Calculated properties

Q: What does LDA give for Ti2CrN3 (I4/mmm)?
A: The net magnetization is 0.3 Bohr magnetons per atom.